Simulation summary

Calculations on NbTeI₃ [P2/c] with r2SCAN+rVV10 yield a mean Bader basin volume (Nb) of 14.8 Å³, a mean Bader basin volume (Te) of 36.4 Å³ and a mean Bader basin volume (I) of 42.0 Å³.
Calculations on NdAlO₃ (neodymium aluminate) [R3̄c] with r²SCAN yield a mean Bader basin volume (Nd) of 15.1 Å³, a mean Bader basin volume (Al) of 3.1 Å³ and a mean Bader basin volume (O) of 11.6 Å³.